## WOCl4 adsorbed on hydroxylated α-Al2O3(0001), with 15.3 bridging OH per nm², coverage 0.73 per nm², intact
r²SCAN+rVV10 results
remark: a bond of the surface opens
shortest interfacial W-O bond, adsorbate W to substrate O: 2.01 Å
shortest H···O hydrogen-bond distance (surface O-H donor): 1.86 Å
largest W-Cl bond length change upon adsorption: 0.175 Å
largest W-O bond length change upon adsorption: 0.030 Å

## dissociation of adsorbed CHC(O)O into adsorbed CHCO and O on Cu(111)
harmonic transition-state theory on r²SCAN+rVV10//rev-vdW-DF2 results
remark: the same calculation in rev-vdW-DF2 missed its lab check on barriers
log10 of the forward rate constant in s⁻¹ at 200 °C: 9.0
log10 of the forward rate constant in s⁻¹ at 300 °C: 9.7
log10 of the forward rate constant in s⁻¹ at 400 °C: 10.2
log10 of the reverse rate constant in s⁻¹ at 300 °C, per site at unit coverages: 8.8